Computed values

According to HSE06, Lu₄YLa₃O₁₂ (space group Pm, no. 6) (remark: doubtful: it includes the strain energy of another functional's geometry) has an alloy formation enthalpy from the Pnma parent compounds LaLuO₃ and YLuO₃ of 5.896 meV/atom.